When PbBi2S4 (space group #62) is calculated with PBE0 (remark: it relaxed far from the starting structure), the isotropic modulus of rigidity is 18.1 GPa, the isotropic Young's modulus is 44.7 GPa, the ν (polycrystalline) is 0.235, the elastic stiffness c11 is 34.3 GPa, the elastic stiffness c12 is 14.8 GPa and the elastic stiffness c13 is 0.3 GPa.
We ran DFT-HSE06 on Na2SrGeS4 (space group #161) and found that its formation energy is -1.30 eV/atom.
When Pb2V2O5(SeO3)2 (space group P-1) is calculated with DFT-PBE, the unit-cell parameter b is 7.299 Å, the cell parameter along the c axis is 10.091 Å, the unit-cell angle β is 93.16 degrees and the lattice angle γ is 95.39 degrees.
We ran DFT-r2SCAN on antifluorite Na2Te and found that its unit-cell edge length a is 7.291 Å. Experimentally, it has a = 7.329 Å (antifluorite).